{"formula": "BiBO3", "sg": "R-3c", "xc": "r2SCAN + SOC", "valence-band spin-splitting energy [meV]": 0.00, "valence-band spin-splitting coefficient α [eV Å]": 0.00, "conduction band spin-splitting energy [meV]": 0.00, "conduction-band spin-splitting coefficient α [eV Å]": 0.00}
{"formula": "YCdIO6", "sg": "P-31c, #163", "xc": "r2SCAN + SOC", "valence-band spin-splitting energy [meV]": 0.00, "valence-band spin-splitting coefficient α [eV Å]": 0.00, "conduction band spin-splitting energy [meV]": 0.00, "conduction-band spin-splitting coefficient α [eV Å]": 0.00}